[optB88-vdW//r2SCAN+rVV10] amorphous Si₃N₄ with surface densities of 4.3 NH₂ and 4.3 NH per nm², reaction N-H* + Ru(tmm)(CO)3 → N-Ru(CO)3(tmm·H)* (Ru(tmm)(CO)3 = tricarbonyl(trimethylenemethane)ruthenium) at a full inhibitor layer of butanoic acid (bound by nPrCOOH + NH2* → C4H7O2* + NH3; 4.3 per nm²), 1.16 nm² supercell (remark: not checked against measurements; its edge-sharing tetrahedra may be unusually reactive; one patch of a glass that a learned potential made; the slab has a lower form): reaction energy to the adsorbed products, relative to the separated reactants = 1.57 eV
[hybrid DFT (HSE06)] self-trapped holes (a peroxide at charge +2) in amorphous InGaZnO4 (cooled at 270 K/ps), mean over sites at the top of the valence band, Fermi level at the conduction band minimum, against the perfect film (remark: a learned potential made the glass; not checked against measurements, and a related check on crystals missed): ΔEf (charge +2) = 3.54 eV
[r2SCAN+rVV10] 5-layer stack of WS2 in AbA BcB CaC BcB AbA stacking, atomic planes listed from the bottom, A/B/C for anions and a/b/c for cations (remark: not checked against measurements): site-averaged electrostatic potential difference φ_2 − φ_1 (layers indexed bottom to top) = -46.3 mV, number of electrons transferred per unit area from layer 1 to layer 2 above it = 1.63 ×10¹² cm⁻², site-averaged electrostatic potential difference φ_3 − φ_2 (layers indexed bottom to top) = -54.1 mV, number of electrons transferred per unit area from layer 2 to layer 3 above it = 1.70 ×10¹² cm⁻², site-averaged electrostatic potential difference φ_4 − φ_3 (layers indexed bottom to top) = 54.1 mV, number of electrons transferred per unit area from layer 3 to layer 4 above it = -1.70 ×10¹² cm⁻²
[PBEsol on rescaled r2SCAN geometries] cubic TiN (titanium nitride) in Fm-3m, isolated [100] nanowire with a diameter of 0.48 nm, made, 8 atoms per unit cell, composition Ti₄N₄, T = 300 K, transport along the wire axis (remark: not checked against measurements): G_ball = 3.00 G₀, conductance per unit cross-section in the ballistic limit = 1.31 ×10¹⁵ S/m², ballistic conductance per unit area relative to bulk = 1.16, conductivity normalised by its bulk value at the same constant τ = 0.988
[PBEsol ΔSCF on r2SCAN+rVV10 geometries] adsorbate-free Rh(111), surface Rh atom (bonded to 9 Rh, and to Co of the adsorbate; level with the adsorbate-free surface's top heavy atom) beside the adsorbed product of the step CoCp(CO)2 → Co(C5H5)(CO)* + CO*, adsorbate coverage of 1.01 per nm² (remark: its lab check passed, but had no case like this; the product may have lower forms): EB(Rh 3d5/2) (EF = 0, calibrated to one experimental line) = 307.04 eV, Rh 3d5/2 binding energy shift relative to the substrate peak = -0.18 eV
[harmonic transition-state theory on optB88-vdW//rev-vdW-DF2] the reaction SiFN(CH3)2* → N(CH3)2* + SiF* on Co/Si-terminated CoSi(100) (remark: the same calculation in rev-vdW-DF2 missed its lab check on barriers): log₁₀ of the forward rate constant kf (s⁻¹) at 200 °C = 3.0, log₁₀ of the forward rate constant kf (s⁻¹) at 300 °C = 4.8, log₁₀ of the forward rate constant kf (s⁻¹) at 400 °C = 6.1, log10 of the site-normalized backward rate constant in s⁻¹ at unit coverages, 300 °C = 7.2
[hybrid DFT (HSE06)] L10 PtCd, at the r2SCAN equilibrium geometry: ballistic conductance per unit area across the (001) plane = 0.773 ×10¹⁵ S/m², ballistic conductance per unit area across the (100) plane = 0.612 ×10¹⁵ S/m², ballistic conductance per unit area across the (110) plane = 0.548 ×10¹⁵ S/m², ballistic conductance per unit area across the (101) plane = 0.638 ×10¹⁵ S/m², ballistic conductance per unit area across the (111) plane = 0.602 ×10¹⁵ S/m²
[RPBE//rev-vdW-DF2] reaction TiCl₄* + SiCl₃* → TiCl₃* + SiCl₄* on the Si-terminated C54-TiSi₂(111) surface (remark: further bonds break past the saddle): activation energy relative to the separately adsorbed reactants = 0.84 eV
[PBEsol ΔSCF on HSE06 geometries] amorphous Al2O3 on amorphous In3GaZn2O8, In atom (bonded to 5 O at 2.06 to 2.31 Å and 1 F at 2.27 Å; bonded to the added F; 6.6 Å into the amorphous In3GaZn2O8 from the interface) at an O vacancy with added 2 F (charge 0; 6.6 Å into the amorphous In3GaZn2O8 from the interface) in a stack (remark: atoms' shifts narrowly missed their lab check; one small model of the interface; includes a wider rearrangement of the stack): defect-induced shift in the In 3d binding energy of the same atom = 0.37 eV, initial-state contribution to the In 3d core-level shift relative to the same atom without the defect = 0.31 eV, final-state contribution to the In 3d core-level shift relative to the same atom without the defect = 0.06 eV
[HSE06 + one-dimensional multiphonon theory] diamond cubic Si in Fd-3m, S_Si–Clᵢ, N↑ − N↓ equivalent to 0 μB at q = +1 and 1 μB at q = 0 (remark: it has rearranged away from the named sites; one vibration describes it poorly; from an extrapolated curve; such values missed their lab check badly, and real capture can be far faster): direct non-radiative multiphonon capture cross-section for electrons at 300 K, defect initially in charge state +1 = 7e-14 cm², direct non-radiative multiphonon capture cross-section for electrons at 150 K, defect initially in charge state +1 = 7.9e-14 cm², direct non-radiative multiphonon capture cross-section for electrons at 450 K, defect initially in charge state +1 = 5.3e-14 cm², electron trapping coefficient at 300 K via direct multiphonon emission, trap charge state +1 prior to capture = 1.4e-06 cm³/s, thermal activation energy of σn near 300 K, electron capture at q = +1 = -0.01 eV
[transition-state theory on HSE06-D3(BJ)//r2SCAN+rVV10] amorphous SiO2 with 4.1 OH per nm², tris(dimethylamino)silane adsorbed on a full inhibitor layer of (dimethylamino)trimethylsilane (bound by SiMe3(NMe2) + H* → SiC3H9* + C2H7N; 2.8 per nm²), 1.45 nm² cell, gas at 10 Pa (remark: not checked against measurements; one patch of a glass that a learned potential made; the slab has a lower form; with estimated vibrations): log10 θ_mol,eq (fractional, non-reactive) at 250 °C = -8.7
[DFT (r2SCAN)] ZrO₂ in the polar orthorhombic Pca2₁ phase with Y on 6.25% of the cation sublattice, layered by filling adjacent cation planes ⊥ b in turn, and charge-compensating vacancies on 1.56% of O sites, cell and ions relaxed to zero stress, Zr₃₀Y₂O₆₃ cell, single-domain state, 1 along the long axis, 3 along P measured from the fluorite phase (remark: not checked against measurements): piezoelectric tensor component d33 = -2.1 pm/V, piezoelectric tensor component d31 = -3.1 pm/V, piezoelectric tensor component d32 = -3.4 pm/V, piezoelectric tensor component d15 = -3.7 pm/V, piezoelectric tensor component d24 = 8.8 pm/V, d33,f (clamped film, along c) = -4.06 pm/V
[LAK + Boltzmann transport with a constant relaxation time] hcp Cd, at the r2SCAN equilibrium geometry (remark: the same calculation in r2SCAN missed its lab check on Hall coefficients for a constant mean free path; the mean Hall coefficient's sign depends on the scattering that is assumed): normal Hall coefficient at 295 K (low field along a, negative for n-type conduction) = -0.975 ×10⁻¹⁰ m³/C, ordinary Hall resistivity per unit field ρH/B at 295 K for weak B along c (negative for electron-like conduction) = 1.78 ×10⁻¹⁰ m³/C, direction-averaged ordinary low-field Hall coefficient RH at 295 K (negative for electrons) = -0.056 ×10⁻¹⁰ m³/C
[LAK on r2SCAN geometries] amorphous phase of In-Ga-Zn-O with 1:3:6 cation stoichiometry, O atom (bonded to 2 In and 2 Zn at 1.95 to 2.22 Å), undefected host, quenched structure no. 4 (remark: such values missed their lab check; a learned potential made the glass): nuclear quadrupole coupling constant C_Q of ¹⁷O = 1.91 MHz
[B2GP-PLYP-D3(BJ)//ωB97X-D3(BJ)] gas-phase dissociative ionization e⁻ + GeH2(py) → GeH(py)⁺ + H + 2 e⁻, py: pyridine (remark: not checked against measurements): Eth (thermochemical, 0 K) = 8.59 eV
[r2SCAN on r2SCAN+rVV10 geometries] gaseous ethane (C2H6), C atom (bonded to 3 H and C; one of 2 alike), isolated molecule: Bader charge on C in the ground state = 0.03 e, Bader atomic charge q(C) in the core-hole final state, hole charge counted = -1.09 e
[DFT-PBEsol] hexagonal NbSi₂ (niobium silicide) in P6₂22, silicon atoms randomly occupying niobium lattice sites, Nb-site fraction 37%, overall site fraction 12.2/100 (remark: the lattice partly rebuilt itself on relaxing): minimum interatomic distance r_min for Nb-Nb pairs = 3.11 Å, smallest separation between any niobium atom and its nearest silicon neighbour = 2.47 Å, minimum interatomic distance r_min for Si-Si pairs = 2.26 Å
[harmonic transition-state theory on optB88-vdW//rev-vdW-DF2] the reaction Ir(hfac)(CO)2* → Ir(CF3C(O)CC(CF3)O)(CO)2* + H* on Ir(211), hfac: hexafluoroacetylacetonate (remark: the same calculation in rev-vdW-DF2 missed its lab check on barriers): log₁₀ of the forward rate constant kf (s⁻¹) at 200 °C = -2.6, log₁₀ of the forward rate constant kf (s⁻¹) at 300 °C = 0.2, log₁₀ of the forward rate constant kf (s⁻¹) at 400 °C = 2.2, log10 of the site-normalized backward rate constant in s⁻¹ at unit coverages, 300 °C = -0.9, base-10 logarithm of the reactive sticking coefficient at 300 °C = 0.0
[DFT (r2SCAN)] B solute at the Σ9(114)[1-10] STGB in bcc Mo, 0.84 nm² per solute atom (remark: not checked against measurements): E_seg^FS (interstitial site in bulk Mo → most stable site on either fracture surface, negative = bound) = -3.00 eV
[RPBE ΔSCF on r2SCAN+rVV10 geometries] Ru(0001), with a full layer of H in fcc hollows, surface Ru atom (bonded to H and 9 Ru, and to O of the adsorbate; level with the adsorbate-free surface's top heavy atom; one of 3 alike) beside adsorbed atomic O, coverage 0.99 per nm² (remark: at best metastable, as a reacted form is lower; a bond of the surface opens): EB(Ru 3d5/2) (EF = 0, calibrated to one experimental line) = 280.06 eV, Ru 3d5/2 binding energy shift relative to the substrate peak = 0.06 eV
[PW6B95-D3(BJ)//ωB97X-D3(BJ)] reactant-side complex (gas-phase insertion, GaF₃ + SiF₂ → Ga(SiF₃)F₂), calculated as a singlet (remark: not checked against measurements): H(298 K) − ΣH(free reactants, 298 K) = -99.2 kJ/mol
[HSE06+D3(BJ)//r2SCAN+rVV10] Pt_2/h-BN monolayer, unreacted with the surface (remark: the same calculation in r2SCAN+rVV10 missed its lab check): energy of the heaped or upright form less the flat-lying form = -0.21 eV
[rev-vdW-DF2 on r2SCAN+rVV10 geometries] one Ta atom on a perfect GaS monolayer without a substrate (remark: the same calculation in r2SCAN+rVV10 missed its lab check; a lower state that displaces an atom of the sheet isn't counted): adsorption energy at the most stable site, relative to the isolated atom (positive = bound) = 4.19 eV
[DFT-PBEsol] α-Co, diffusion of the Ti_Co-v_Co complex, path: the lowest for long-range travel (remark: a rival form or path lies close; the same calculation in RPBE missed its lab check): migration volume (positive if pressure raises the barrier) = 1.8 Å^3, strain derivative of the migration barrier for biaxial strain in the (001) plane (tensile positive) = -19 meV/%, lowest (signed) strain coefficient of the migration energy among orientations, under uniaxial tension along [100] = -48 meV/%, largest (most positive) strain coefficient of the migration energy among orientations, under uniaxial tension along [100] = 57 meV/%
[ωB97M-V//ωB97X-D3(BJ)] gas-phase dissociative ionization e⁻ + GaMe(OMe) → GaMe + OCH3⁺ (rearranged) + 2 e⁻ (remark: not checked against measurements): Eth (thermochemical, 0 K) = 9.37 eV
[HSE06 on r2SCAN geometries] amorphous phase of In-Ga-Zn-O with 1:3:2 cation stoichiometry, O atom (bonded to 1 In, 2 Ga and 1 Zn; to 1 In, 1 Ga and 1 Zn without the defect; 2.57 Å from the defect) at interstitial H (charge -1; as H on metal; nearest metals Zn at 1.7 Å, In at 1.8 Å, Ga at 2.8 Å, In at 3.2 Å and Zn at 3.2 Å) (remark: such values missed their lab check; a learned potential made the glass; the structure isn't a minimum in HSE06; usually not the lowest form at this charge): nuclear quadrupole coupling constant C_Q of ¹⁷O = -2.91 MHz
[ωB97X-D3(BJ)] gaseous Cu(acac)(NCMe), name: (acetonitrile)(acetylacetonato)copper: Hirshfeld charge of the copper atom = 0.36 e, q_Hirshfeld(acac) = -0.49 e, Hirshfeld charge on the acetonitrile ligand = 0.12 e
[scalar-relativistic r2SCAN] isolated neutral Rb–Ba diatomic system, lowest-lying electronic state obtained: energy of the next electron configuration found above the lowest at 3.25 Å separation = 0.29 eV, energy of the next electron configuration found above the lowest at 3.5 Å separation = 0.24 eV, energy of the next electron configuration found above the lowest at 3.75 Å separation = 0.09 eV, energy of the next electron configuration found above the lowest at 4 Å separation = 0.07 eV
[PBEsol (partly with r2SCAN force constants) + T-matrix and Boltzmann transport] wurtzite BeO in P63mc, vacancy on Be's site, charge -2, no free-carrier scattering, 1e20 defects/cm³ (remark: the same calculation in r2SCAN missed its lab check on dopants that give free carriers; the defect's scattering is probably a little low; a lower structure may have been missed; this charge state may not be the stable one): in-plane (⊥ c) lattice thermal conductivity at 300 K = 188 W m-1 K-1, lattice thermal conductivity along the c axis at 300 K = 192 W m-1 K-1
[PBEsol (partly with r2SCAN force constants) + T-matrix and Boltzmann transport] 3C-SiC in F-43m, Mn on C's site, charge +1, 2 unpaired electrons, Mn relaxed off the site, like an interstitial beside a vacancy, no free-carrier scattering (remark: the same calculation in r2SCAN missed its lab check on dopants that give free carriers; the defect's scattering is probably a little low; leaves out scattering by the defect's spin or reorientation; may not be converged in the phonon mesh; from a small supercell, whose images affect the defect strongly): defect concentration for a 10% reduction in lattice thermal conductivity at 300 K = 2e+18 cm^-3, defect concentration for a 50% reduction in lattice thermal conductivity at 300 K = 3.4e+19 cm^-3
[r2SCAN+rVV10] glassy phosphosilicate network of composition Si₃₂P₄O₇₄ with 0.125 P atoms per Si, one H2O molecule, diffusion-path bottleneck for a single cell, surrounding ring of 6 Si, 1 P and 7 O, nearest atom of the undisturbed glass 2.32 Å from the centre, closest gas–glass pair H–O at 2.05 Å, evaluated at the transition state (remark: the glass is a bond-switching model; one of the path's saddles is unconfirmed, so the barrier may be too low): atoms-in-molecules (AIM) net molecular charge = 0.01 e, greatest distance between bonded atoms of the molecule = 0.967 Å, largest single-atom displacement of the glass network = 0.42 Å, strain energy E_strain of the host glass = 0.26 eV
[DFT (LDA)] perovskite CaTiO3 with 1 Y for Ti and 1 F for O in 8 formula units, lowest arrangement found, stress-free, space group P1, pseudocubic axes a ≤ b ≤ c, single domain at 0 K and fixed strain (remark: the same calculation in r2SCAN+rVV10 missed its lab check; the cell is polar, so this may be a frozen ferroelectric's response; r2SCAN+rVV10 overestimates undoped CaTiO3's permittivity): lowest principal static dielectric constant = 57.9, middle eigenvalue of the static dielectric tensor = 68.7, largest principal static dielectric constant = 84.9